[r²SCAN on r²SCAN+rVV10 geometries] clean hexagonal La2O3(0001), F atom (in C4F3; bonded to C; F-C 1.36 Å; one of 2 alike) of reacted hexafluorobutadiene (split into 3 × F (on La) and C4F3 (on La and O)), at a coverage of 0.83/nm² (remark: other products may be lower): ground-state q_Bader(F) = -0.65 e, peak-to-peak variation of the initial-state fluorine 1s shift among like atoms = 0.21 eV
[r²SCAN] fluorite CaF2, vacancy–lanthanum complex (V_F–La_Ca), in the q = 0 charge state: mean Bader charge per atom for 3 F atoms lying 2.4 Å from the defect center = -0.85 e, mean Bader charge per atom for 3 Ca atoms lying 2.9 Å from the defect center = 1.58 e, mean Bader charge per atom for 3 F atoms lying 3.0 Å from the defect center = -0.84 e, mean Bader charge per atom for 3 F atoms lying 3.6 Å from the defect center = -0.87 e, Bader partial charge q on one fluorine atom lying 3.7 Å from the defect center = -0.85 e, mean Bader charge per atom for 2 F atoms lying 4.0 Å from the defect center = -0.85 e
[r²SCAN] Ta5N6 (space group #193), fluorine diffusing interstitially, highest-lying saddle configuration for diffusion in 3D, fluorine neighboured by 2 Ta and 4 N, host tantalum dislodged from lattice sites (remark: the real crystal is probably full of vacancies, unlike this ideal one): net Bader charge of fluorine = -0.72 e, F Bader volume = 8.5 Å³
[r²SCAN on r²SCAN+rVV10 geometries] adsorbate-free (100) surface of Si0.5Ge0.5 with p(2×2)-ordered tilted dimers, F atom (bonded to Si of the surface) of reacted WF6 (split into F5W (on Ge and Si) and F (on Si)), at a coverage of 0.82/nm² (remark: one random arrangement of the alloy; other products may be lower; less sure, as electrons probably drifted into a level that the hole pulls down): final-state partial charge on F from Bader analysis, including the charge of the core hole = -0.05 e, increase in the adsorbate's Bader electron population with the core hole (an overestimate of the charge transfer) = 0.13
[r²SCAN on r²SCAN+rVV10 geometries] clean (110)-oriented GaAs surface, F atom (bonded to Ga of the surface; F-surface Ga 1.77 Å) of reacted NF3 (split into FN (on As and Ga) and 2 × F (on Ga)), at a coverage of 0.74/nm² (remark: other products may be lower): ground-state q_Bader(F) = -0.74 e, final-state partial charge on F from Bader analysis, including the charge of the core hole = 0.00 e, increase in the adsorbate's Bader electron population with the core hole (an overestimate of the charge transfer) = 0.29
[r²SCAN on r²SCAN+rVV10 geometries] amorphous HfO2 with 6.7 F per nm², surface F atom (bonded to Hf; accepting an H bond from O; 1.7 Å below the adsorbate-free surface's top heavy atom) beside intact adsorbed H2O2, coverage 0.84 per nm² (remark: one small patch, and a learned potential made the glass; the surface is metastable, as it has a lower form; a bond of the surface opens): ground-state q_Bader(F) = -0.76 e, final-state partial charge on F from Bader analysis, including the charge of the core hole = 0.01 e
[r²SCAN on r²SCAN+rVV10 geometries] clean (100)-oriented TiN surface, F atom (bonded to Ti of the surface; one of 3 alike) of reacted SF4 (split into FS (on Ti) and 3 × F (on Ti)), at a coverage of 0.86/nm² (remark: other products may be lower): ground-state q_Bader(F) = -0.66 e, final-state partial charge on F from Bader analysis, including the charge of the core hole = 0.01 e, increase in the adsorbate's Bader electron population with the core hole (an overestimate of the charge transfer) = 0.45
[r²SCAN on r²SCAN+rVV10 geometries] bare GaN(10-10), F atom (bonded to C; F-C 1.36 Å; one of 2 alike) of intact adsorbed hexafluorobutadiene, coverage 1.01 per nm²: ground-state q_Bader(F) = -0.65 e, final-state partial charge on F from Bader analysis, including the charge of the core hole = 0.06 e, increase in the adsorbate's Bader electron population with the core hole (an overestimate of the charge transfer) = 0.45